| Crystal | Method | Remark | log10 k_fwd (s⁻¹) at 200 °C | log10 k_fwd (s⁻¹) at 300 °C | log10 k_fwd (s⁻¹) at 400 °C | lg(k_rev/s⁻¹) at 300 °C, site-normalised, unit coverages |
|---|---|---|---|---|---|---|
| CHCHCHCC* → CHCHCH* + C2* on Ni-terminated δ-Ni₂Si(100) (b < a < c) | harmonic transition-state theory on rev-vdW-DF2 | this method missed its lab check on barriers | -0.2 | 2.1 | 3.8 | 4.2 |